DFT results

Within HSE06 (relaxed in HSE06), interstitial hydrogen in amorphous indium tin oxide (In:Sn = 1:1) (average over sites) (remark: a learned potential made the glass; not checked against measurements; leaves out levels buried in the valence band, so may be too shallow; some of its traps are shallow in r2SCAN, and may ionise in a larger cell) is found to have a filled Kohn–Sham defect state relative to the conduction-band bottom, charge -1, hydroxyl neighbouring two trapped electrons of -0.76 eV.
an O vacancy holding one H in amorphous In-Al oxide (In:Al = 2:1) (average over sites) was studied in r2SCAN (remark: a learned potential made the glass; not checked against measurements; leaves out levels buried in the valence band, so may be too shallow; some of its traps are shallow in r2SCAN, and may ionise in a larger cell), where its filled Kohn-Sham defect level relative to the conduction band minimum, charge -1 equals -0.43 eV.
V_O in a-In-Si-O (In:Si = 5:1) (average over sites) was studied in HSE06 (relaxed in HSE06) (remark: a learned potential made the glass; probably too shallow; leaves out levels buried in the valence band, so may be too shallow; some of its traps are shallow in r2SCAN, and may ionise in a larger cell), where its filled Kohn-Sham defect level relative to the conduction band minimum, charge 0 equals -1.35 eV.